DFT results

| Compound | System | Method | Remark | Anisotropic ¹⁸³W hyperfine coupling constant b (A∥ = a + 2b) [MHz] |
|---|---|---|---|---|
| monoclinic HfO2 | defect pair of Sn on the Hf site and W on the Hf site, charge -2, spin 1, about C1 symmetry, nucleus: W with 7 O at 1.97 to 2.21 Å, part of the defect and with the most spin | DD-PBE0 on HSE06 geometries | transition-metal guests' couplings missed their lab check; the orbital term is left out, and may be large; the isotropic part lacks core polarization | -9.86 |